First-principles data

Calculations on BaZnSn2 (#63) with r2SCAN meta-GGA yield a R(450 nm) of 48 %, a R(550 nm) of 49 %, a R(633 nm) of 49 % and a R(650 nm) of 50 %.
With r2SCAN meta-GGA, we obtain for La2ZnP4 (#115) a R(450 nm) of 35 %, a R(550 nm) of 31 %, a R(633 nm) of 32 % and a R(650 nm) of 33 %.
With r2SCAN meta-GGA, we obtain for Ti2AuZn (#123) a R(450 nm) of 49 %, a R(550 nm) of 47 %, a R(633 nm) of 48 % and a R(650 nm) of 49 %.
With r2SCAN meta-GGA, we obtain for Ba3Mg4Sn4 (#71) a R(450 nm) of 60 %, a R(550 nm) of 58 %, a R(633 nm) of 53 % and a R(650 nm) of 52 %.
Calculations on Mg2Au3Al2 (#12) with r2SCAN meta-GGA yield a R(450 nm) of 68 %, a R(550 nm) of 65 %, a R(633 nm) of 66 % and a R(650 nm) of 67 %.
With r2SCAN meta-GGA, we obtain for Ir4GaAl3 (P4/mmm) a R(450 nm) of 41 %, a R(550 nm) of 43 %, a R(633 nm) of 47 % and a R(650 nm) of 48 %.
Calculations on Y4PNSe2 (P2/m) with r2SCAN meta-GGA yield a R(450 nm) of 25 %, a R(550 nm) of 16 %, a R(633 nm) of 22 % and a R(650 nm) of 25 %.
With r2SCAN meta-GGA, we obtain for Zr2AlB2 (#65) a R(450 nm) of 49 %, a R(550 nm) of 47 %, a R(633 nm) of 47 % and a R(650 nm) of 47 %.
With r2SCAN meta-GGA, we obtain for Cu5Si (#38) a R(450 nm) of 62 %, a R(550 nm) of 69 %, a R(633 nm) of 71 % and a R(650 nm) of 72 %.
With r2SCAN meta-GGA, we obtain for Y2RhIr3Si4 (#115) a R(450 nm) of 43 %, a R(550 nm) of 46 %, a R(633 nm) of 52 % and a R(650 nm) of 52 %.
Calculations on SrIrCu2 (#160) with r2SCAN meta-GGA yield a R(450 nm) of 51 %, a R(550 nm) of 49 %, a R(633 nm) of 47 % and a R(650 nm) of 48 %.
With r2SCAN meta-GGA, we obtain for Mg3CuAl3Si2 (#189) a R(450 nm) of 66 %, a R(550 nm) of 57 %, a R(633 nm) of 67 % and a R(650 nm) of 69 %.
Calculations on Ca4Ag2Au5 (#10) with r2SCAN meta-GGA yield a R(450 nm) of 52 %, a R(550 nm) of 57 %, a R(633 nm) of 56 % and a R(650 nm) of 56 %.
Calculations on Y5BiS4 (#12) with r2SCAN meta-GGA yield a R(450 nm) of 24 %, a R(550 nm) of 24 %, a R(633 nm) of 43 % and a R(650 nm) of 47 %.
With r2SCAN meta-GGA, we obtain for Ni3Pt2Au (P4/mmm) a R(450 nm) of 60 %, a R(550 nm) of 67 %, a R(633 nm) of 71 % and a R(650 nm) of 71 %.
Calculations on Ca2Ag9In (#166) with r2SCAN meta-GGA yield a R(450 nm) of 68 %, a R(550 nm) of 77 %, a R(633 nm) of 80 % and a R(650 nm) of 81 %.
With r2SCAN meta-GGA, we obtain for Sc3Ni2Cu (P4/mmm) a R(450 nm) of 34 %, a R(550 nm) of 33 %, a R(633 nm) of 38 % and a R(650 nm) of 41 %.
Calculations on AgPt2S4 (#227) with r2SCAN meta-GGA yield a R(450 nm) of 45 %, a R(550 nm) of 41 %, a R(633 nm) of 39 % and a R(650 nm) of 39 %.
With r2SCAN meta-GGA, we obtain for Pd8Si (#139) a R(450 nm) of 61 %, a R(550 nm) of 66 %, a R(633 nm) of 68 % and a R(650 nm) of 68 %.
Calculations on Fe2Co4GaSi (#166) with r2SCAN meta-GGA yield a R(450 nm) of 55 %, a R(550 nm) of 65 %, a R(633 nm) of 56 % and a R(650 nm) of 55 %.
Calculations on CaScHfPt2 (#119) with r2SCAN meta-GGA yield a R(450 nm) of 38 %, a R(550 nm) of 44 %, a R(633 nm) of 43 % and a R(650 nm) of 43 %.
Calculations on Hf2TiRh (P4/mmm) with r2SCAN meta-GGA yield a R(450 nm) of 41 %, a R(550 nm) of 52 %, a R(633 nm) of 61 % and a R(650 nm) of 62 %.
With r2SCAN meta-GGA, we obtain for FeCuZn (#107) a R(450 nm) of 48 %, a R(550 nm) of 50 %, a R(633 nm) of 63 % and a R(650 nm) of 65 %.
Calculations on Ra2Yb(BO3)2 (C2/m) with r2SCAN meta-GGA yield a R(450 nm) of 8 %, a R(550 nm) of 9 %, a R(633 nm) of 11 % and a R(650 nm) of 11 %.
Calculations on MgZrRh2 (#225) with r2SCAN meta-GGA yield a R(450 nm) of 44 %, a R(550 nm) of 46 %, a R(633 nm) of 37 % and a R(650 nm) of 44 %.
With r2SCAN meta-GGA, we obtain for Ta4W3Ir (#47) a R(450 nm) of 54 %, a R(550 nm) of 58 %, a R(633 nm) of 63 % and a R(650 nm) of 63 %.
Calculations on Sc3Au2Ga4 (C2/m) with r2SCAN meta-GGA yield a R(450 nm) of 50 %, a R(550 nm) of 51 %, a R(633 nm) of 52 % and a R(650 nm) of 53 %.
With r2SCAN meta-GGA, we obtain for Y3PdGa3Si2 (#189) a R(450 nm) of 53 %, a R(550 nm) of 49 %, a R(633 nm) of 54 % and a R(650 nm) of 53 %.
With r2SCAN meta-GGA, we obtain for BaMg5Al2 (#71) a R(450 nm) of 69 %, a R(550 nm) of 68 %, a R(633 nm) of 64 % and a R(650 nm) of 63 %.
With r2SCAN+rVV10, we obtain for Ca2La4Sb3O2 (#139) a R(450 nm) of 36 %, a R(550 nm) of 30 %, a R(633 nm) of 22 % and a R(650 nm) of 22 %.
With r2SCAN meta-GGA, we obtain for Pd4BBi (#15) a R(450 nm) of 50 %, a R(550 nm) of 57 %, a R(633 nm) of 59 % and a R(650 nm) of 59 %.
Calculations on NiIr2Ga3 (P4/mmm) with r2SCAN meta-GGA yield a R(450 nm) of 41 %, a R(550 nm) of 45 %, a R(633 nm) of 52 % and a R(650 nm) of 53 %.